Computed values

## trigonal RbKTcBr6 (P-31c)
r2SCAN+rVV10 results
CBM effective mass: 18.00 mₑ

## monoclinic La5Ag4 (C2/m)
r²SCAN results
remark: metallic, and in good metals electrons carry most of the heat
B/G: 3.75
P-wave velocity VP: 2.95 km s⁻¹
shear wave velocity: 1.31 km s⁻¹
Debye-averaged speed of sound: 1.48 km s⁻¹
θ_Debye: 141 K
minimum lattice contribution to the thermal conductivity: 0.32 W m-1 K-1

## monoclinic Zn2In2Ga3 (C2/m)
r²SCAN results
modulus of elasticity in shear: 10.6 GPa
elastic modulus (E): 29.8 GPa
Poisson's coefficient ν: 0.41
crystallographic density Dx: 6.94 g/cm^3
bulk modulus B: 53.6 GPa
universal anisotropy: 2.3

## triclinic C9H5ClN2OS (P-1)
r2SCAN+rVV10 results
energy separation ΔE to the next valence band: 0.09 eV

## CaAcInBr6 (P-31c)
r2SCAN+rVV10 results
absolute value of eQV_zz/h at the indium nucleus: 17.2 MHz
highest In NQR frequency: 2.87 MHz
principal EFG component Vzz at the Ac site: 7.54 ×10²¹ V/m²
EFG asymmetry (Ac): 0.00
principal EFG component Vzz at the Br site: -7.75 ×10²¹ V/m²
EFG asymmetry (Br): 0.45

## CaC6 (P63/mmc)
r²SCAN results
number of electrons in occupied 2p states per C atom: 3.0
carbon 2p band centre (filled states only, Fermi level at zero): -7.91 eV

## tetragonal Ga2SnTe (I-42d)
r2SCAN+rVV10 results
energy separation ΔE to the next valence band: 0.00 eV

## monoclinic Na6H5F (C2/m)
r²SCAN results
hole effective mass along [010]: 1.6 mₑ
hole effective mass at 3° from [10−1]: 2.0 mₑ
hole effective mass at 3° from [101]: 2.3 mₑ

## monoclinic Tl2Cu3RhF12 (C2/m)
r2SCAN+U results
dNN(Cu–F): 1.90 Å
dNN(Rh–F): 1.90 Å
dNN(Tl–F): 2.79 Å

## orthorhombic TiNiRuZn (Pmmm)
r²SCAN results
average Bader volume of Ti: 9.1 Å³
average Bader volume of Ni: 13.6 Å³
average Bader volume of Ru: 17.6 Å³
average Bader volume of Zn: 11.8 Å³

## LaRhPtIn (P-3m1)
r²SCAN results
dNN(Rh–In): 2.75 Å
dNN(Pt–In): 2.76 Å
dNN(La–Rh): 2.99 Å

## FeRh9Pt2 (P4/mmm)
r²SCAN results
avg. Bader charge (Fe): 0.79 e
avg. Bader charge (Rh): -0.02 e
avg. Bader charge (Pt): -0.30 e

## Ba2LaMnSe5 (Cmc21)
r2SCAN+rVV10 results
electron effective mass along b: 3.4 mₑ
effective electron mass in the c direction: 4.5 mₑ
me* along a: 5.4 mₑ

## trigonal potassium indium tungstate (P-3m1)
r²SCAN results
number of electrons in occupied 5d states per W atom: 3.2
occupied W 5d band centre relative to the VBM: -3.21 eV
number of electrons in occupied 2p states per O atom: 4.8
occupied O 2p band centre relative to the VBM: -1.71 eV

## triclinic Li3Ni4FeO8 (P-1)
r2SCAN+U results
valence-band effective DOS at 300 K: 2.8e+19 per cm³
E(VB) − E(VB−1) in the spin channel of the valence-band maximum: 0.06 eV
absolute VBM↑–VBM↓ separation: 0.33 eV

## cubic MnCuAuGa (F-43m)
r²SCAN results
dNN(Cu–Ga): 2.68 Å
dNN(Mn–Au): 2.68 Å
dNN(Mn–Cu): 2.68 Å

## TiIBr (Pmn21)
HSE results
max abs(m) in Ti atomic spheres: 1.61 Bohr magnetons

## triclinic CaFe2NpO6 (P1)
r2SCAN+U results
density-of-states mass of conduction electrons: 12 mₑ
effective density of states for electrons at T = 300 K: 1.1e+21 per cm³
gap to the next-higher conduction band in the same spin channel: 0.01 eV
spin splitting between the conduction band edges: 0.18 eV
hole effective mass mh*: 9.9 mₑ
hole density-of-states effective mass: 9.9 mₑ

## h-BN-type zinc oxide (P63/mmc)
r2SCAN shifted to the HSE06 gap results
ordinary index no at 589 nm (E ⊥ c): 2.03
real part of the refractive index for E ∥ c at 589 nm: 2.02
experiment: ZnO (wurtzite, P63mc): refractive index 2.02 (single crystal, at 589 nm, in the basal plane, 298 K), refractive index 2.02 (single crystal, at 589 nm, along c, 298 K)

## Rb11O5Br (C2/m)
r2SCAN + spin-orbit coupling results
VB spin splitting: 0.00 meV
valence-band spin-splitting coefficient α: 0.00 eV Å
spin splitting of the conduction band: 0.00 meV
spin-splitting coefficient αCB: 0.00 eV Å

## K2TlAl3F12 (R-3m)
r2SCAN + spin-orbit coupling results
VB spin splitting: 0.00 meV
valence-band spin-splitting coefficient α: 0.00 eV Å
spin splitting of the conduction band: 0.00 meV
spin-splitting coefficient αCB: 0.00 eV Å

## monoclinic diamminecadmium chloride (C2/m)
r2SCAN+rVV10 shifted to the HSE06 gap results
photon energy at which the direct absorption coefficient reaches 1 μm⁻¹: 5.56 eV
calculated energy difference ΔE (absorption onset minus band gap): 0.48 eV
photon energy at which the direct absorption coefficient reaches 10 μm⁻¹: 6.49 eV
589 nm absorption coefficient due to k-conserving transitions: 0.00 per μm
ideal solar conversion efficiency of a 0.5 micron thick PV cell without phonon-assisted absorption: 0.0 %

## C14H19NO5S (P21)
r2SCAN+rVV10 results
absolute value of eQV_zz/h at the sulfur nucleus: 10.1 MHz
highest S NQR frequency: 5.33 MHz

## monoclinic BiCmO3 (C2/m)
r²SCAN results
density-of-states mass of conduction electrons: 0.51 mₑ
effective density of states for electrons at T = 300 K: 9.1e+18 per cm³
gap to the next-higher conduction band in the same spin channel: 1.08 eV
hole effective mass mh*: 11 mₑ
hole density-of-states effective mass: 15 mₑ
valence-band effective DOS at 300 K: 1.4e+21 per cm³